Simulation summary

Cs3AgTe (space group P6_3/m)
functional: r2SCAN meta-GGA
formation energy per atom: -0.71 eV per atom

BaMgGe (space group Pnma)
functional: r2SCAN meta-GGA
remark: doubtful: the gap is so narrow that the bands may be inverted
average electron effective mass: 0.88 m0

Al2In2NAsSb2 (space group Fmm2)
functional: MACE-MPA-0 (machine-learned potential)
remark: doubtful: it relaxed to a cell whose proportions differ from the given one's by over 8%
cell volume per atom: 24.6 Å³/atom

Ba3CaTa2O9 (space group P-3m1)
functional: MACE-MPA-0 (machine-learned potential)
remark: without LO-TO splitting
maximum zone-center phonon frequency (no LO-TO splitting): 783 1/cm

K2CaCdBiSb (space group I2_12_12_1)
functional: DFT (PBEsol)
incompressibility: 22 GPa

SnCdSeTe (space group Pm), on the lattice of SnGeSeTe
functional: r2SCAN meta-GGA
calculated band gap: 0.00 eV

chalcopyrite CuGaS2
functional: B1WC
calculated lowest direct band-gap energy E_dir: 2.003 eV
experiment: band gap 2.33 eV

wurtzite BeO (space group P6_3mc)
functional: WC
formation energy per atom: -2.80 eV per atom
experiment: formation enthalpy -145.4 kcal/mol (α, 298 K)

hexagonal perovskite BaNiO3, -0.75% biaxial strain in the (10-10) plane
functional: vdW-DF-C09
E_strain: 1.155 meV per atom
average in-plane stress (tensile positive): -1.819 GPa

CaLa2Ir (space group R3m)
functional: HSE06 hybrid DFT
incompressibility: 25 GPa

BaCa2Pb3S6 (space group C2/m)
functional: DFT (PBEsol)
formation energy per atom: -1.35 eV per atom

ThOsH6 (space group R-3m), +3% biaxial strain in the (10-10) plane
functional: r2SCAN+rVV10
E_strain: 9.886 meV per atom
average in-plane stress (tensile positive): 5.855 GPa